Computed values

formula & space group & theory & result \\
\hline
Pd$_3$BiSe & No. 74 & r²SCAN & Pd 4d PDOS at E$_F$ (states/eV/Pd atom) 0.39; Bi 6s PDOS at E$_F$ (states/eV/Bi atom) 0.034; Bi 6p PDOS at E$_F$ (states/eV/Bi atom) 0.50; Se 4p PDOS at E$_F$ (states/eV/Se atom) 0.57 \\
CrAu$_4$Zn$_3$ & No. 166 & r²SCAN & Cr 3d PDOS at E$_F$ (states/eV/Cr atom) 0.50; Au 5d PDOS at E$_F$ (states/eV/Au atom) 0.058; Zn 3d PDOS at E$_F$ (states/eV/Zn atom) 0.005 \\